First-principles data

At the r2SCAN+rVV10 level, K2LiNpSe4 (space group P2/m) shows an electron density of states mass of 5.9 m_e, an effective density of conduction states at 300 K of 3.6e+20 per cm³, a distance to the next conduction band of its spin of 0.00 eV, a hole mass of 3.8 m_e, a hole density of states mass of 5.6 m_e and an effective density of valence states at 300 K of 3.4e+20 per cm³.

According to r2SCAN+rVV10 shifted to the HSE06 gap, triclinic TaS2Br2 (space group P-1, no. 2) has a refractive index at long wavelengths of 2.40, an electronic permittivity of 5.78, a refractive index at 589 nm of 2.54, a birefringence at long wavelengths of 0.175, a birefringence at 589 nm of 0.234 and an onset of direct absorption at 1 per μm of 2.62 eV.

According to r2SCAN+rVV10, trigonal RbAgSeCl6 (space group P312, no. 149) has a mean electron effective mass of 3.60 electron masses.

According to r²SCAN, orthorhombic Sr2Zn5Sn (space group Cmcm, no. 63) has a states at Fermi level with spin-orbit coupling of 0.61 per eV per atom.

According to r2SCAN+rVV10, triclinic CuICl (space group P-1, no. 2) has a nearest neighbours (Cu–Cl) of 2.29 Å and a nearest neighbours (Cu–I) of 2.59 Å.

At the r²SCAN level, Ni4PdN (space group C2/c) shows a states at the Fermi level per eV per atom of its element (Ni 3d) of 0.84, a states at the Fermi level per eV per atom of its element (Pd 4d) of 0.89 and a states at the Fermi level per eV per atom of its element (N 2p) of 0.28.

According to r2SCAN+rVV10, monoclinic TlGeICl2 (space group Cm, no. 8) has an electron density of states mass of 0.69 m_e, an effective density of conduction states at 300 K of 1.4e+19 per cm³, a distance to the next conduction band of 0.70 eV, a hole mass of 0.14 m_e, a hole density of states mass of 0.17 m_e and an effective density of valence states at 300 K of 1.7e+18 per cm³.

According to HSE06, orthorhombic Cu2CdGeSe2S2 (space group Fmm2, no. 42) has a calculated least direct gap of 1.22 eV and a calculated band gap with spin-orbit coupling of 1.20 eV.

According to r²SCAN, orthorhombic Rh2ZnIn2 (space group Immm, no. 71) has an absorption of a small sphere in water (400 to 700 nm) of 23 μm²/μm³ and an absorption of a small sphere in water (700 to 1350 nm) of 6.0 μm²/μm³.

According to r2SCAN+U, BaMnRuO6 (space group P312) has a mean Bader basin volume (Ba) of 25.4 Å³, a mean Bader basin volume (Mn) of 6.7 Å³, a mean Bader basin volume (Ru) of 9.5 Å³ and a mean Bader basin volume (O) of 14.4 Å³.

At the r²SCAN level, orthorhombic La2Ni2Zn (space group Immm, no. 71) shows a unscreened plasma energy of free electrons of 3.42 eV, a least unscreened plasma energy over polarisations of 2.69 eV, a lowest plasmon of 12.39 eV, a sunlight absorbed by an opaque piece of 40 %, a daylight through a 10 nm film of 20 % and a width of hyperbolic range of 0.00 eV.

According to r²SCAN, cubic MnIr2Zn (space group Fm-3m, no. 225) has a sizes of spin moments (with spin-orbit coupling, Mn) of 3.47 μB.

At the r²SCAN level, MgPdAgGa (space group F-43m) shows a bulk modulus of 110 GPa.

According to HSE06, Ca2YbSbBr3 (space group P4/mmm) has a calculated band gap of 1.85 eV.

According to r2SCAN+rVV10, Na2Ag2TiS4 (space group I-42m) (remark: elastically unstable) has an elastic constant (C11) of 65.0 GPa, an elastic constant (C12) of 28.7 GPa, an elastic constant (C13) of 23.9 GPa, an elastic constant (C33) of 31.5 GPa, an elastic constant (C44) of -0.7 GPa and an elastic constant (C66) of 19.9 GPa.

According to r²SCAN, SrCaZnF6 (space group P-31c) has a shear modulus of 24.1 GPa, a Young's modulus of 64.4 GPa, a Poisson ratio of 0.34, a density of 3.66 g/cm³, a hydrostatic bulk modulus of 62.3 GPa and a universal anisotropy index of 1.5.